First-principles data

Q: What does PBE give for tetragonal CeAsS (space group No. 129)?
A: The magnetic moment per atom is 0.21 μ_B/atom.

Q: What does PBE+D3(BJ) give for a 2D form of orthorhombic WMoTe4 (space group No. 31) (3 layers)?
A: The electron work function is 4.37 eV.

Task: estimate the PBE result for the (110) face of magnesium oxide (MgO) (4.5 Å film).
Answer: ionization potential (IP) 4.46 eV
Experimentally, MgO (Fm-3m) has an ionisation energy of 9.1 eV (UPS).

Q: What does optB88-vdW give for the (010) surface of brookite TiO2 (space group Pbca) (9.3 Å film)?
A: The ionization potential (IP) is 7.95 eV.
When TiO2 (phase not stated) is measured, the ionisation energy is 7.3 eV.